Simulation summary

## HfTi2SiC4 (#156), (11-20) face, 8.4 Å film
HSE06 hybrid DFT results
theoretical lowest direct bandgap: 1.457 eV

## UAu2Al2 (#67)
GGA-PBEsol results
remark: not the ground state
lattice parameter a: 5.996 Å
cell parameter along the b axis: 6.066 Å
c: 10.49 Å
ρ: 11.94 g/cm3
average nearest-neighbor distance ⟨dNN⟩: 2.642 Å
minimum nearest-neighbour distance: 2.440 Å

## W2TiSi2C5 (#156), neutral vacant tungsten site (VW) (site 1 of 2), 40-atom cell, from the pure elements
PET-OMat-S (machine-learned potential) results
ΔEf: 2.4 eV

## Zr2Pd9Ag (P4/mmm)
GGA-PBEsol results
electronic density of states near the Fermi level (within about 0.4 eV): 0.613 states/eV per atom

## NbW3Mo2 (P4/mmm), Hf substituting for W (next to 8 W), 1 in 12
r2SCAN meta-GGA results
electronic density of states near the Fermi level (within about 0.4 eV): 0.428 states/eV per atom

## SrHN (#63)
SCAN results
remark: doubtful: it includes the strain energy of another functional's geometry
formation energy per atom: -0.9 eV atom⁻¹

## MgSc3Ir2, (110) film, about 9 Å thick (on the ordered crystal's own axes)
HSE06 hybrid DFT results
remark: doubtful: this k-mesh is coarse for a metal
vacuum work function: 3.8 eV

## YPd2Zn4 (#136), (100) face, 7.3 Å film
r2SCAN+D3(BJ)-ATM results
surface energy: 1.7 J/m²

## Fe7Pt (#229), neutral vacant iron site (VFe) (next to 8 Fe), 32-atom cell
r2SCAN meta-GGA results
electronic density of states near the Fermi level (within about 0.4 eV): 0.512 states/eV per atom
spin polarization around the Fermi energy: -50.30 %
M_tot per cell: 77.77 μB
largest local spin magnetic moment μ_spin: 3.076 μB

## WIr3 (Pmmn), (001) surface, 9.6 Å film
GGA-PBEsol results
vacuum work function: 5.4 eV

## Y5Cu4Ga (#123), (110) face, 7.3 Å film
GGA-PBEsol results
surface energy: 1.2 J/m²

## BaAgAsTe3 (#11), (110) face, 11.6 Å film
r2SCAN+SOC results
remark: doubtful: it includes the strain energy of another functional's geometry
surface energy: 0.3 J/m²